We ran PBE0-D3(BJ)//ωB97X-D3(BJ) on the ligand redistribution MoBr4(g) + SiH2I2(g) → MoBr3I(g) + SiH2BrI(g) (remark: not checked against measurements) and found that its heat of reaction ΔH at 298 K is -9.4 kJ/mol.
We ran PBE0-D3(BJ)//ωB97X-D3(BJ) on the gas-phase protolysis W(NH2)2F4 + NH3 → W(NH2)3F3 + HF (remark: the same calculation in ωB97M-V missed its lab check on transition metals' reaction enthalpies) and found that its heat of reaction ΔH at 298 K is 41.5 kJ/mol.
When the gas-phase protolysis Rh(C2H4)2Cp + CH3C(O)OH → Rh(CH3C(O)O)(C2H4)2 + CpH is calculated with ωB97M-V//ωB97X-D3(BJ) (remark: this method missed its lab check on transition metals' reaction enthalpies), the heat of reaction ΔH at 298 K is 74.2 kJ/mol, the Gibbs free energy change for the reaction at 100 °C and 1 bar is 73.2 kJ/mol, the Gibbs free energy change for the reaction at 200 °C and 1 bar is 73.3 kJ/mol, the Gibbs free energy change for the reaction at 300 °C and 1 bar is 73.6 kJ/mol and the Gibbs free energy change for the reaction at 400 °C and 1 bar is 73.9 kJ/mol.
We ran ωB97M-V//ωB97X-D3(BJ) on the gas-phase ligand exchange ScCl3 + In(CH3)3 → Sc(CH3)Cl2 + In(CH3)2Cl (remark: not checked against measurements) and found that its heat of reaction ΔH at 298 K is 52.2 kJ/mol, its Gibbs free energy change for the reaction at 100 °C and 1 bar is 46.9 kJ/mol, its Gibbs free energy change for the reaction at 200 °C and 1 bar is 45.4 kJ/mol, its Gibbs free energy change for the reaction at 300 °C and 1 bar is 43.8 kJ/mol and its Gibbs free energy change for the reaction at 400 °C and 1 bar is 42.2 kJ/mol.
When the protolytic elimination of HCl from SiCl4 + (CH3)2NNH2 to form SiCl3NHN(CH3)2 in the gas phase is calculated with r2SCAN-D4//ωB97X-D3(BJ), the heat of reaction ΔH at 298 K is 9.6 kJ/mol.
When the ligand redistribution RuF5(g) + AlI3(g) → RuF4I(g) + AlFI2(g) is calculated with CCSD(T)//ωB97X-D3(BJ) (remark: not checked against measurements), the heat of reaction ΔH at 298 K is -168.8 kJ/mol.
We ran ωB97M-V//ωB97X-D3(BJ) on the Rh(Me-amd)(CO)2 + CH3CH2I → Rh(Me-amd)(C2H5)I(CO)2 oxidative addition in the gas phase (Me-amd: N,N'-dimethylacetamidinate) (remark: this method missed its lab check on transition metals' reaction enthalpies; a species has a lower, rearranged form; the path may end in a higher isomer of the product) and found that its heat of reaction ΔH at 298 K is -53.0 kJ/mol, its Gibbs free energy change for the reaction at 100 °C and 1 bar is 17.7 kJ/mol, its Gibbs free energy change for the reaction at 200 °C and 1 bar is 37.1 kJ/mol, its Gibbs free energy change for the reaction at 300 °C and 1 bar is 56.3 kJ/mol and its Gibbs free energy change for the reaction at 400 °C and 1 bar is 75.4 kJ/mol.
We ran r2SCAN-D4//ωB97X-D3(BJ) on the gas-phase protolysis InCp + PH3 → In(PH2) + CpH and found that its heat of reaction ΔH at 298 K is 108.1 kJ/mol.
When the gas-phase protolysis Mo(CH2CHCH2)Cp(CO)2 + (CH3)3CNH2 → Mo((CH3)3CNH)Cp(CO)2 + CH3CHCH2 is calculated with r2SCAN-D4//ωB97X-D3(BJ) (remark: the same calculation in ωB97M-V missed its lab check on transition metals' reaction enthalpies), the heat of reaction ΔH at 298 K is 37.4 kJ/mol.
When the gas-phase ligand-exchange reaction IrCl(CO)3 + SiH3N(CH3)2 → Ir(N(CH3)2)(CO)3 + SiH3Cl is calculated with r2SCAN-D4//ωB97X-D3(BJ) (remark: not checked against measurements), the heat of reaction ΔH at 298 K is 33.0 kJ/mol.
We ran r2SCAN-D4//ωB97X-D3(BJ) on the protolytic elimination of CH4 from Ga(CH3)3 + CH3CH2OH to form Ga(CH3CH2O)(CH3)2 in the gas phase and found that its heat of reaction ΔH at 298 K is -96.4 kJ/mol.
We ran r2SCAN-D4//ωB97X-D3(BJ) on the gas-phase abstraction reaction of TaCl5 with GeH3 to give TaCl4 and GeH3Cl (remark: the same calculation in ωB97M-V missed its lab check on transition metals' reaction enthalpies; strong spin-orbit coupling is left out) and found that its heat of reaction ΔH at 298 K is -36.8 kJ/mol.
We ran CCSD(T)//ωB97X-D3(BJ) on the gas-phase ligand exchange AlH(CH3)2 + Si(CH3)3(N(CH3)2) → AlH(N(CH3)2)(CH3) + Si(CH3)4 (remark: not checked against measurements) and found that its heat of reaction ΔH at 298 K is -45.0 kJ/mol.
When the gas-phase reaction NiI2 + SiH4 → NiHI + SiH3I is calculated with CCSD(T)//PBE0-D3(BJ) (remark: not checked against measurements; the program warned about an electronic state; a large T1 diagnostic), the heat of reaction at 298 K (ΔH, negative if exothermic) is 96.5 kJ/mol.
When the gas-phase oxidative addition Ir(hfac)(CO)2 + CH3CH2I → Ir(C2H5)(hfac)I(CO)2 (hfac: hexafluoroacetylacetonate) is calculated with PBE0-D3(BJ)//ωB97X-D3(BJ) (remark: the same calculation in ωB97M-V missed its lab check on transition metals' reaction enthalpies; the path may end in a higher isomer of the product), the heat of reaction ΔH at 298 K is -63.6 kJ/mol.
We ran PBE0-D3(BJ)//ωB97X-D3(BJ) on gas-phase protolytic ligand exchange between In(CH3)3 and CH3CH(CH3)OH forming In(CH3CH(CH3)O)(CH3)2 and CH4 and found that its heat of reaction ΔH at 298 K is -68.3 kJ/mol.
When the gas-phase metathesis Ni(C3H5)(C5H5) + SiH(CH3)3 → NiH(C5H5) + Si(CH2CHCH2)(CH3)3 is calculated with CCSD(T)//ωB97X-D3(BJ) (remark: not checked against measurements; a large T1 diagnostic), the heat of reaction ΔH at 298 K is 156.5 kJ/mol.
When the gas-phase oxidative addition CoH(PF3)3 + H2 → CoH3(PF3)3 is calculated with PW6B95-D3(BJ)//ωB97X-D3(BJ) (remark: the same calculation in ωB97M-V missed its lab check on transition metals' reaction enthalpies), the heat of reaction ΔH at 298 K is -59.9 kJ/mol.
We ran CCSD(T)//ωB97X-D3(BJ) on the protolytic elimination of HF from Hf(NH2)3F + NH3 to form Hf(NH2)4 in the gas phase (remark: the same calculation in ωB97M-V missed its lab check on transition metals' reaction enthalpies) and found that its heat of reaction ΔH at 298 K is 117.4 kJ/mol.
When the homogeneous gas reaction in which PtCl2(CO) oxidatively adds GeH4 to afford PtH(GeH3)Cl2(CO) is calculated with PW6B95-D3(BJ)//ωB97X-D3(BJ) (remark: the same calculation in ωB97M-V missed its lab check on transition metals' reaction enthalpies; a species has a lower, rearranged form; the bond is only partly broken in the product), the heat of reaction ΔH at 298 K is -116.4 kJ/mol.
We ran PW6B95-D3(BJ)//ωB97X-D3(BJ) on the gas-phase ligand exchange Ru(acac)2(CO)2 + Al(CH3)2Cl → Ru(acac)Cl(CO)2 + Al(acac)(CH3)2 (acac: acetylacetonate) (remark: not checked against measurements) and found that its heat of reaction ΔH at 298 K is -35.7 kJ/mol.
We ran PBE0-D3(BJ)//ωB97X-D3(BJ) on the gas-phase protolysis Mo(OH)2F4 + H2O → Mo(OH)3F3 + HF (remark: the same calculation in ωB97M-V missed its lab check on transition metals' reaction enthalpies) and found that its heat of reaction ΔH at 298 K is 16.5 kJ/mol.
We ran PW6B95-D3(BJ)//ωB97X-D3(BJ) on the homogeneous gas reaction in which CuCl oxidatively adds HBr to afford CuHBrCl (remark: the same calculation in ωB97M-V missed its lab check on transition metals' reaction enthalpies; a species has a lower, rearranged form; a species is a high-lying triplet, not what would really form) and found that its heat of reaction ΔH at 298 K is 145.8 kJ/mol.
We ran ωB97M-V//ωB97X-D3(BJ) on WO2Cl2 + HCOOH → WO(HCOO)(OH)Cl2 (addition, gas phase) (remark: not checked against measurements) and found that its heat of reaction ΔH at 298 K is -51.4 kJ/mol, its Gibbs free energy change for the reaction at 100 °C and 1 bar is 14.5 kJ/mol, its Gibbs free energy change for the reaction at 200 °C and 1 bar is 31.9 kJ/mol, its Gibbs free energy change for the reaction at 300 °C and 1 bar is 49.0 kJ/mol and its Gibbs free energy change for the reaction at 400 °C and 1 bar is 65.9 kJ/mol.